## layered hexagonal AlN alloyed with Y (25% of the cation sublattice), flat layers imposed, zero external stress, random alloy modelled by one Al36Y12N48 SQS
PBEsol results
remark: not checked against measurements
a-axis length: 3.464 Å
unit-cell dimension along the c axis: 4.443 Å

## low-density non-crystalline InGaZnO4 (mass density 5.53 g/cm³), O atom (bonded to 2 In, 1 Ga and 1 Zn at 1.86 to 2.23 Å), pristine, quenched model 6
r²SCAN results
remark: such values missed their lab check; a learned potential made the glass
¹⁷O quadrupolar coupling constant C_Q: -2.06 MHz
asymmetry parameter of the nuclear quadrupole interaction: 0.25

## interstitial W in amorphous Ru50Ta50, geometry-optimized from the largest cavities, site average
r²SCAN results
remark: this method missed its lab check; a learned potential made the glass; some hops end in hardly any well; single hops understate the barrier to diffusion
energy barrier of the most facile single hop: 1.59 eV

## gas-phase dissociative ionization e⁻ + ZnH(NEtMe) → Zn(NEtMe)⁺ + H + 2 e⁻
PBE0-D3(BJ)//ωB97X-D3(BJ) results
remark: not checked against measurements
thermodynamic threshold (T = 0 K): 10.40 eV

## wurtzite GaN with Gd on 16.7% of the cation sites, (0001) film at 0% biaxial strain, one quasi-random Ga40Gd8N48 cell
PBEsol results
remark: not checked against measurements
kt^2: 4.3 %

## one W atom on free-standing pristine monolayer h-BN, at 2% biaxial tension, at the transition state for passing through
r2SCAN+rVV10 results
remark: the top is a crossing of two electronic states
E_def of the sheet: 10.90 eV

## wurtzite Al0.75Sc0.25N with Ga on 16.7% of the cation sites, (0001) film at -2% biaxial strain, one quasi-random Al28Sc12Ga8N48 cell, uniform polarization reversal through the layered hexagonal structure
r2SCAN+rVV10 results
remark: not checked against measurements
transition-state energy for polarization switching, relative to the initial polar state: 484.7 meV per formula unit
energy of the polarization-reversed state with respect to the starting state, for a fixed dopant arrangement: 4.8 meV per formula unit

## dissociation of Al(CH3CH(CH2)CH3)Cl2* into AlCl2* and CH3CH(CH2)CH3* on Al-terminated RuAl(100)
r2SCAN+rVV10//rev-vdW-DF2 results
remark: this method puts whole depositions too far uphill
energy of reaction with all species adsorbed separately: 0.83 eV

## the gas-phase dissociative ionization e⁻ + FeCpEt(CO) → FeCpEt⁺ + CO + 2 e⁻
ωB97M-V//ωB97X-D3(BJ) results
remark: not checked against measurements; a ground state's spin is unsure; a structure keeps a stray imaginary mode
thermodynamic threshold (T = 0 K): 7.96 eV

## first transition structure for hydrolytic Si–N bond scission aided by NH3 in Si(NHSiH3)2F-NHSiH3 (a molecular model of silicon nitride) in aqueous medium, 3 further explicit waters, etchant at 1 mol/L, associative path; at this point: Si-O forms and H transfer
B3LYP-D4/C-PCM results
Si–N_LG distance (LG: leaving group): 1.710 Å
magnitude of the unstable-mode frequency: 68 1/cm
d(Si–O) of the forming bond: 2.562 Å
forming bond–leaving group bond angle: 79 deg

## quartz (silica) (P3221), pair made of aluminum on the silicon site and carbon on the oxygen site, charge +3, C1 symmetry, local vibrational mode: the only one, mainly a stretch of O-C
r²SCAN results
remark: its lab check passed, but had no case like this; the structure may be metastable in r2SCAN
ω_harm: 2340 1/cm
harmonic wavenumber ν̃ with the defect's carbon-12 atom replaced by carbon-13: 2286 1/cm
harmonic vibrational frequency with ¹⁸O substituted for ¹⁶O at an O site 1.12 Å from the defect C atom: 2286 1/cm

## an isolated pair of neutral Mn and Sb atoms, lowest electronic state found, head-on collision, by centre-of-mass energy
scalar-relativistic Hartree-Fock results
remark: not checked against measurements
r_min(E = 1 eV): 2.303 Å
r_min(E = 3 eV): 2.079 Å
r_min(E = 10 eV): 1.756 Å
r_min(E = 30 eV): 1.444 Å
r_min(E = 100 eV): 1.139 Å
r_min(E = 300 eV): 0.866 Å

## amorphous In-Ga-Zn oxide (In:Ga:Zn = 4:1:1), O atom (bonded to 1 In, 1 Ga and 2 Zn; 3.07 Å from the defect) at interstitial H (charge -1; as a hydroxyl; nearest metals Ga at 2.5 Å, Zn at 2.7 Å, In at 2.7 Å, Zn at 3.1 Å and In at 3.2 Å)
r²SCAN results
remark: such values missed their lab check; a learned potential made the glass; it may ionize in a larger cell; metals trap two of the electrons, and in HSE06 such forms are almost never as stable as charge +1
¹⁷O quadrupolar coupling constant C_Q: 4.04 MHz
asymmetry parameter of the nuclear quadrupole interaction: 0.37

## *N(CH3)2 + *O → *CH3NCH2 + *OH on W(110)
RPBE//rev-vdW-DF2 results
ΔE‡ from the separately adsorbed reactants: 1.40 eV

## polar orthorhombic (Pca21) Hf0.5Zr0.5O2 with Si on 6.25% of the cation sites, (111) film at -2% biaxial strain, one quasi-random Hf15Zr15Si2O64 cell
LDA results
remark: not checked against measurements
a-axis length: 5.196 Å
lattice constant b: 4.931 Å
unit-cell dimension along the c axis: 4.960 Å

## amorphous In-Ga-Zn oxide (In:Ga:Zn = 10:1:1), O atom (bonded to 4 In; 2.61 Å from the defect) at an O vacancy holding two H (charge 0; as two H on metals; the missing O was bonded to 3 In and 1 Zn; nearest metals In at 2.1 Å, In at 2.2 Å, Zn at 2.3 Å, In at 3.1 Å and In at 3.2 Å)
LAK on r2SCAN geometries results
remark: such values missed their lab check; a learned potential made the glass
¹⁷O quadrupolar coupling constant C_Q: -2.73 MHz

## freestanding (011)-oriented nonpolar Pbcn ZrO2 thin film with a thickness of 5 cation layers, 5.0 x 5.6 x 5.2 Å reference cell for hkl, uncovered surfaces
r2SCAN+rVV10 results
remark: not checked against measurements; the Pbcn crystal isn't quite a minimum; it may have no barrier to the lower form; only metastable; the k-mesh can miss a band edge
ionisation potential averaged over the two faces: 6.62 eV
mean of the top- and bottom-surface EAs: 2.12 eV
calculated bandgap energy (counting any surface states): 4.50 eV

## HCHO on Ru(0001)
RPBE//rev-vdW-DF2 results
remark: the same calculation in rev-vdW-DF2 missed its lab check on binding energies
harmonic-oscillator adsorption free energy at 10 Pa, 200 °C: 0.71 eV
harmonic-oscillator adsorption free energy at 10 Pa, 300 °C: 0.97 eV
harmonic-oscillator adsorption free energy at 10 Pa, 400 °C: 1.22 eV

## monoclinic (P21/c) Hf0.5Zr0.5O2 with Ca on 6.25% of the cation sites and compensating vacancies on 3.12% of the O sites, clamped to the polar phase's (111) plane at 0% biaxial strain, in its own lowest orientation, one quasi-random Hf15Zr15Ca2O62 cell
r2SCAN+rVV10 results
remark: the monoclinic phase is strongly distorted
cell volume normalized per cation site: 35.42 Å^3
σ∥ (mean in-plane stress, tensile positive): 2.9 GPa

## a-Al2O3 (7.2 OH/nm²), reaction O-H* + Mo(MeCp)(CO)2(NO) → O-Mo(CO)2(NO)* + MeCpH (Mo(MeCp)(CO)2(NO) = dicarbonyl(methylcyclopentadienyl)(nitrosyl)molybdenum) at a full inhibitor layer of acetylacetone (enol) (bound by Hacac + OH* → C5H7O2* + H2O; 3.6 per nm²), supercell area of 1.11 nm²
rev-vdW-DF2//r2SCAN+rVV10 results
remark: not checked against measurements; a surface atom is drawn up, over an unknown barrier; an unconfirmed saddle; one patch of a glass that a learned potential made; the slab has a lower form
transition-state energy relative to the separated reactants: 2.31 eV
energy barrier with respect to the adsorbed state: 2.85 eV
ΔETS, inhibited minus uninhibited surface, each at its best site: 2.01 eV

## (2×1) reconstruction of clean Si(001), band of the antisymmetric Si-H stretch of SiH2 bonded to Ge and Si (mixed with the Si-H stretch of SiH2 bonded to Si; one mode per cell) at the reacting site after the step Si2H6(g) → Si2H5* + H* (at the two atoms of one dimer (bare Si and bare Ge)), simulation cell of 2.4 nm²
r2SCAN+rVV10 results
remark: the product may have lower forms
harmonic vibrational wavenumber ν̃: 2210 1/cm
band position with Morse anharmonic correction: 2132 1/cm
harmonic wavenumber after deuteration (H → D): 1595 1/cm

## an interstitial O2 molecule in amorphous In-Ga-Zn oxide (In:Ga:Zn = 2:1:1), at a site beside a void where it rests at charge 0 as a triplet O2 molecule, with O bonded to In at 2.61 Å, and O bonded to Zn at 2.30 Å
HSE06 results
remark: a learned potential made the glass; not checked against measurements, and a related check on crystals missed; one site in one model; includes a lasting rearrangement of the glass
E_CBM - E(-2/0): 0.84 eV
E_CBM - E(-1/0): 1.00 eV
E_CBM - E(-2/-1): 0.67 eV

## Cl-precovered Mo(110) (5.3 Cl per nm²) with adsorbed H2, A = 1.12 nm²
r2SCAN+rVV10//rev-vdW-DF2 results
remark: the same calculation in rev-vdW-DF2 missed its lab check on clean surfaces; it may split as it lands
coverage-induced change in adsorption energy from the clean surface (positive if weaker): 0.26 eV

## a-HfO2 (6.7 OH/nm²), methoxo(methyl)bis(methylcyclopentadienyl)hafnium adsorbed on a full inhibitor layer of bis(dimethylamino)dimethylsilane (bound by SiMe2(NMe2)2 + H* → SiC4H12N* + C2H7N; 1.7 per nm²), supercell area of 1.19 nm²
transition-state theory on HSE06-D3(BJ)//r2SCAN+rVV10 results
remark: not checked against measurements; one patch of a glass that a learned potential made; with estimated vibrations
log10 of the molecular desorption rate constant in s⁻¹ at 150 °C: 10.1
log10 of the molecular desorption rate constant in s⁻¹ at 250 °C: 11.7
log10 of the molecular desorption rate constant in s⁻¹ at 350 °C: 12.9